Calculated properties

When a Zn atom (bonded to 5 O; 3.85 Å from the defect) at an O vacancy (charge +2; the missing O was bonded to 2 In and 1 Ga; nearest metals In at 2.2 Å, Ga at 2.5 Å, Zn at 3.2 Å, Zn at 3.3 Å and In at 3.3 Å) in amorphous InGaZnO_x (In/Ga/Zn molar ratio 5/1/6) is calculated with r²SCAN (remark: not checked against measurements; a learned potential made the glass; includes a lasting rearrangement of the glass; without the cell's charged background, about 0.2 eV higher per unit of positive charge; with the core hole its sign may differ), the initial-state Zn 1s core-level binding energy shift relative to the Zn average in the defect-free film is 0.00 eV and the defect-induced initial-state shift in the Zn 1s binding energy of the same atom is 0.17 eV.